Computed values

gas-phase dissociative ionization e⁻ + RhMeCl → RhCl + CH3⁺ + 2 e⁻
functional: B2GP-PLYP-D3(BJ)//ωB97X-D3(BJ)
remark: not checked against measurements
thermochemical threshold energy at 0 K: 11.92 eV

freestanding corundum-type Ga₂O₃ (α phase, R-3c) nanosheet with (01-12) faces and a thickness of 8 cation layers, hkl in the 5.0 × 5.0 × 13.4 Å cell setting, 1 H₂O/27 Å² adsorbed on each face
functional: one-shot HSE06 on r2SCAN+rVV10 orbitals and geometries
remark: the same calculation in r2SCAN+rVV10 missed its lab check
surface energy (mean of both faces, relative to the crystal and free H2O at 0 K): 0.6 J/m2
energy change from the bare film (per H2O taken up, negative if favorable): -1.265 eV

CO/Mo₅Si₃(110) adlayer system with Si termination, slab area 1.01 × 10⁻¹⁴ cm² per cell
functional: RPBE//rev-vdW-DF2
remark: not checked against measurements
mean adsorption energy per adsorbate (negative if bound) (11.9 per nm²): -0.33 eV

IGZO (InGaZnO₄) (P2/m), (V_{Ga} + V_{O}) complex, chemically ordered cations, lowest-energy relaxed structure in each charge state
functional: DD-r2SCAN
remark: not checked against measurements
lowest principal value of the elastic dipole (positive if it expands the crystal) (charge -1, Fermi level at the valence band top): -1.5 eV
middle principal value of the elastic dipole (positive if it expands the crystal) (charge -1, Fermi level at the valence band top): 7.8 eV
highest principal value of the elastic dipole (positive if it expands the crystal) (charge -1, Fermi level at the valence band top): 9.3 eV

clean Si(001)-2×1, reaction GeH4(g) → GeH3* + H* (dissociative adsorption; GeH3 goes to the Ge atom and H to the Si atom) at neighbouring atoms of two dimers in one row (bare Si and bare Ge), 2.36 nm² cell
functional: r2SCAN+rVV10
remark: a state with two lone dangling bonds may have a lower, spin-polarized form
length of the new Ge-Ge bond in the product: 2.41 Å
length of the new H-Si bond in the product: 1.49 Å

missing O atom near the interface of amorphous Al₂O₃ with amorphous In₃GaZn₂O₈, 2.6 Å into the amorphous In3GaZn2O8 from interface 1, total charge 0, reaction: the O vacancy + H2 → 2 H on its cations
functional: HSE
remark: one path at one site in one model; not checked against measurements
reverse barrier: 0.99 eV

the reaction cyclo[C(CH(CH3)2)CHCC(CH3)(O)CHCH]* → cyclo[C(CH(CH2)(CH3))CHCC(CH3)(O)CHCH]* + H* on Ru(10-15)
functional: rev-vdW-DF2
remark: not checked against measurements
reaction energy (each species adsorbed separately): -0.38 eV

wurtzite AlN co-doped with Sr (4.17% of cation sites) and Sn (4.17% of cation sites), 0 GPa, Al₄₄Sr₂Sn₂N₄₈ quasirandom supercell, single configuration, one polar domain
functional: HSE
remark: the same calculation in r2SCAN+rVV10 missed its lab check
piezoelectric constant d33: 6.1 pm/V
piezoelectric constant d31: -2.5 pm/V
piezoelectric constant d15: -3.4 pm/V
piezoelectric constant d33,f of a clamped film (along c): 4.53 pm/V

hydroxylated monoclinic HfO₂(-111) surface with terminal and bridging OH densities of 2.3 and 2.3 nm⁻², respectively, reaction O-Hf(NEtMe)3* + H2O → O-Hf(NEtMe)2(OH)* + HNEtMe (co-reactant's ligand exchange; following O-H* + Hf(NEtMe)4 → O-Hf(NEtMe)3* + HNEtMe; the grafted Hf is bonded to two O of the surface), slab model with a 1.31 nm² lateral cell
functional: transition-state theory on RPBE//r2SCAN+rVV10
remark: r2SCAN+rVV10 missed its lab check on barriers; a higher saddle may lie on the way; the barrier may be largely the molecule's release from another site
log10 of the rate of crossing the barrier in s⁻¹ (from the gas at 1 Torr, per free site, 300 °C): -3.8
log10 of the rate of crossing the barrier in s⁻¹ (from the gas at 1 Torr, per free site, 400 °C): -3.0
log10 of the rate constant of crossing the barrier in s⁻¹ (from the adsorbed state, 100 °C): -1.3
log10 of the rate constant of crossing the barrier in s⁻¹ (from the adsorbed state, 200 °C): 1.7
log10 of the rate constant of crossing the barrier in s⁻¹ (from the adsorbed state, 300 °C): 3.6
log10 of the rate constant of crossing the barrier in s⁻¹ (from the adsorbed state, 400 °C): 5.0

TiSi2 (Fddd), free-standing 1.7 nm thick (001) film, with a the shortest axis and c the longest, 8 atomic layers, with 5.1 O atoms/nm² adsorbed in an ordered layer on the top face
functional: PBEsol on rescaled r2SCAN geometries
density of states at the Fermi level (per atom of the conductor): 0.448 states/(eV atom)

In₂O₃ in the amorphous state, In atom (bonded to 6 O; 2.88 Å from the defect) at interstitial H (charge +1; as a hydroxyl; nearest metals In at 2.9 Å, In at 2.9 Å, In at 2.9 Å, In at 3.1 Å and In at 3.1 Å)
functional: LAK on r2SCAN geometries
remark: such values missed their lab check, which had only other elements; a learned potential made the glass
quadrupole coupling C_Q of ¹¹⁵In: -201 MHz

α-cristobalite SiO2(101) with 4.9 F per nm², etch step (*O)3SiF + ClF3(g) → (*O)2SiF2 + *OClF2 (ClF3 breaking the Si-O back bond), 1.63 nm² cell
functional: r2SCAN+rVV10
highest occupied level of the slab (before the step, relative to vacuum): -9.39 eV
lowest unoccupied level of the slab (before the step, relative to vacuum): -2.32 eV
change in the cell's outward dipole (at the transition state, from the surface before the step): 0.34 e Å

α-tellurium dioxide, Si_{Te}, μi = μi(pure element) for every species
functional: rev-vdW-DF2 with HSE06 band edges
remark: not checked against measurements
formation energy with Fermi level in mid gap: -3.63 eV
most stable charge with Fermi level in mid gap: 0.00 e

intermetallic Zr₅Sn₃ (P6₃/mcm), r2SCAN-optimized geometry
functional: r²SCAN
product ρλ of resistivity and mean free path (constant mean free path, along a): 37.1 ×10⁻¹⁶ Ω m²
product ρλ of resistivity and mean free path (constant mean free path, along c): 20.4 ×10⁻¹⁶ Ω m²
product ρλ of resistivity and mean free path (constant mean free path, from the conductivity's mean over directions): 29.1 ×10⁻¹⁶ Ω m²

reaction Ti(C6H6)2(g) + 3 [Al(CH3)2Cl]2(g) + 9/2 H2(g) → Al3Ti(s) + 3 Al(CH3)Cl2(g) + 2 C6H6(g) + 9 CH4(g)
functional: optB88-vdW//rev-vdW-DF2
remark: this method missed its lab check, putting depositions too far uphill
electronic reaction energy: -2.50 eV
reaction free energy with each gas at 1 bar (200 °C): -5.20 eV
reaction free energy with each gas at 1 bar (300 °C): -5.87 eV
reaction free energy with each gas at 1 bar (400 °C): -6.51 eV

Ga segregated at the Σ7 (321)[-111] symmetric tilt grain boundary in fcc Al, most open Al substitutional site, solute coverage 1/1.19 nm⁻²
functional: r²SCAN
remark: this method missed its lab check
segregation energy from a substitutional site in bulk Al (negative if bound): -0.16 eV

Bi2/H-Si(111), with one H on every top Si atom, no reaction with the surface
functional: GGA-PBEsol
remark: the same calculation in r2SCAN+rVV10 missed its lab check
energy of the heaped or upright form less the flat-lying form: 0.03 eV

CCHCHC(C)CHC adsorbed on Rh(211)
functional: r2SCAN+rVV10//rev-vdW-DF2
remark: the same calculation in rev-vdW-DF2 missed its lab check; the slab's lower magnetic state isn't used
formation energy (against CH4(g) and H2(g)): 7.54 eV

the gas-phase dissociation MoO2Cl → MoO2 + Cl
functional: r2SCAN-D4//ωB97X-D3(BJ)
remark: not checked against measurements
bond dissociation energy at 0 K: 4.63 eV

FSG (SiOF) with 7 at.% F (modeled as Si₃₆F₈O₆₈), one He atom, transition-state structure in the ring of 8 Si and 8 O forming one cell's limiting constriction, whose centre lies 2.41 Å from the nearest atom of the undistorted network, shortest contact 2.52 Å from guest He to host O
functional: r2SCAN+rVV10
remark: the glass is a bond-switching model
harmonic wavenumber of the guest with the glass held still (highest mode): 340 cm-1
harmonic wavenumber of the guest with the glass held still (2nd highest mode): 140 cm-1

gas-phase dissociative ionization e⁻ + GaMe2(Me-amd) → GaMe(Me-amd)⁺ + CH3 + 2 e⁻, Me-amd: N,N'-dimethylacetamidinato
functional: ωB97M-V//ωB97X-D3(BJ)
remark: not checked against measurements
thermochemical threshold energy at 0 K: 8.42 eV

the first intermediate in the aqueous cleavage of the Sn-O bond of Sn(OH)3-OIn(OH)2(H2O) (a cluster model of an oxide of In, Ga, Zn or Sn, such as IGZO or ITO) by H3PO4, 3 further explicit waters, etchant at 1 mol/L, a path on which the metal first binds the new group; at this point: with the bond whole and a new group other than water on the metal
functional: B3LYP-D4/C-PCM
Sn-O distance (bond to the leaving group): 2.107 Å

elementary step BCl₃* + * → BCl₂* + Cl* on W(110)
functional: harmonic transition-state theory on optB88-vdW//rev-vdW-DF2
remark: the same calculation in rev-vdW-DF2 missed its lab check on barriers
log10 of the forward rate constant in s⁻¹ (200 °C): 12.0
log10 of the forward rate constant in s⁻¹ (300 °C): 12.2
log10 of the forward rate constant in s⁻¹ (400 °C): 12.4
log10 of the backward rate constant in s⁻¹ (300 °C, per site at unit coverages): 4.4
log10 of the reaction probability per collision from the gas (300 °C): 0.0

vapor-phase NH₃ addition to MoOCl₄ producing Mo(NH₂)(OH)Cl₄
functional: r2SCAN-D4//ωB97X-D3(BJ)
remark: not checked against measurements
reaction enthalpy at 298 K: 59.5 kJ/mol

second transition state in the aqueous cleavage of the Si-H bond of Si(OSiH3)3-H (a cluster model of silicon's native oxide) by OH⁻, 3 further explicit waters, etchant at 1 mol/L, associative path; at this point: Si-H breaks
functional: ωB97M-V/SMD//B3LYP-D4
Si-H Wiberg bond order (bond to the leaving group): 0.24
intrinsic atomic orbital charge on the central Si: 1.82 e
intrinsic atomic orbital charge on the leaving H: -0.43 e

beta-silicon nitride (P6₃/m), (C_{N} + Oᵢ) complex, minimum-energy configuration at every charge state
functional: HSE
remark: the supercell may bias an open shell's anisotropy; a charge isn't stable at this strain; not checked against measurements
transition level above the valence band top at a hydrostatic volume change of +1.5% (0/-1): 1.434 eV
transition level above the valence band top at +2% biaxial strain in the (001) plane (0/-1): 1.651 eV

the gas-phase ion-pair formation e⁻ + SiH2ClBr → SiH2Cl⁺ + Br⁻ + e⁻
functional: PBE0-D3(BJ)//ωB97X-D3(BJ)
remark: not checked against measurements
thermochemical threshold energy at 0 K: 8.63 eV

reaction of RhH(CO)₄ with Si₂H₆ to form Rh(SiH₃)(CO)₄ and SiH₄ in the gas phase
functional: PW6B95-D3(BJ)//ωB97X-D3(BJ)
remark: not checked against measurements
activation enthalpy at 298 K (from separated reactants, singlet path): 193.6 kJ/mol

the gas-phase dissociation NbCl3⁻ → NbCl2 + Cl⁻
functional: ωB97M-V//ωB97X-D3(BJ)
remark: not checked against measurements
dissociation energy at 0 K: 2.90 eV

the L12 Al3Sc(111) / about 10 Å of melt-quenched TiN / L12 Al3Sc(111) junction, the lowest in energy of 3 small samples, listed from the bottom up, close-packed rows parallel, the two leads twinned
functional: LDA + Landauer transport
remark: the same calculation in r2SCAN missed its lab check on sharp joins of pure metals; a learned potential made the glass; the film has reacted with the leads; its magnetic state is unsure
specific resistance of one spin channel alone (spin up): 10.3 fΩ m²
specific resistance of one spin channel alone (spin down): 10.3 fΩ m²

amorphous In-Zn mixed oxide with a molar In-to-Zn ratio of 1:1, O atom (bonded to 3 In and 1 Zn; 3.22 Å from the defect) at an O vacancy (charge +2; the missing O was bonded to 3 In and 1 Zn; nearest metals Zn at 2.1 Å, In at 2.4 Å, In at 2.6 Å, In at 2.7 Å and Zn at 2.8 Å)
functional: LAK on r2SCAN geometries
remark: such values missed their lab check; a learned potential made the glass
quadrupole coupling C_Q of ¹⁷O: -2.03 MHz

Ge-O bond cleavage in GeH₃-OH by H₃PO₄ in aqueous solution, 3 additional explicit water molecules, 1 M etchant, associative mechanism
functional: PBE0-D3(BJ)/SMD//B3LYP-D4
remark: this method missed its lab check
Gibbs energy of the reactant complex relative to the separated reactants (25 °C): 10.3 kJ/mol
Gibbs energy of the first transition state relative to the separated reactants (Ge-O forms and 2 H transfers, 25 °C): 50.1 kJ/mol
Gibbs energy of the intermediate relative to the separated reactants (adduct, 25 °C): 50.2 kJ/mol
Gibbs energy of the second transition state relative to the separated reactants (Ge-O breaks and H transfer, 25 °C): 47.8 kJ/mol